Computed values

Crystal; System; Functional; Remark; Initial-state O 1s binding-energy shift (relative to its element's mean in the defect-free film) [eV]; Initial-state O 1s binding-energy shift (relative to the same atom without the defect) [eV]
amorphous InGaZnO4 of low density (5.53 g/cm³); "O atom (of a hydroxyl; neighbours Zn at 2.09 Å (which has 4 O), In at 2.11 Å (5 O), In at 2.27 Å (5 O); H at 0.970 Å; 0.97 Å from the defect) at an O vacancy holding two H (charge +2; as one H on metal and a hydroxyl; the missing O was bonded to 1 In, 1 Ga and 1 Zn; nearest metals Zn at 1.9 Å, In at 2.1 Å, Ga at 2.7 Å, Zn at 3.4 Å and Zn at 3.4 Å)"; r²SCAN; "not checked against measurements; a learned potential made the glass; without the cell's charged background, about 0.2 eV higher per unit of positive charge; with the core hole its sign may differ"; 1.17; 1.75